Crystal, Space group, Method, Splitting of the top two valence bands [eV]
monoclinic FrKAuSb, #11, r²SCAN+rVV10, 0.86
monoclinic AgTiVO₅, #15, r2SCAN meta-GGA, 0.10
C16H14N2OS2, C2, r²SCAN+rVV10, 0.01
orthorhombic TlBa₂InO₅, #46, r2SCAN meta-GGA, 0.48
CsNaTiO3, Cmcm, r2SCAN meta-GGA, 0.04
Na2CdCl4, Pbam, r2SCAN meta-GGA, 0.00
orthorhombic langbeinite-type K₂Cd₂(SO₄)₃, -, r2SCAN meta-GGA, 0.00
orthorhombic Nd(SeO₃)Cl, #62, r2SCAN meta-GGA, 0.00
Ga4HCl6, Pmn21, r²SCAN+rVV10, 0.00
monoclinic Ca₃HfSi₂O₉, #14, r2SCAN meta-GGA, 0.00
tetragonal RaPaO₂N, #123, r2SCAN meta-GGA, 0.98
monoclinic Ba₃Ga₂As₄, #15, r²SCAN+rVV10, 0.20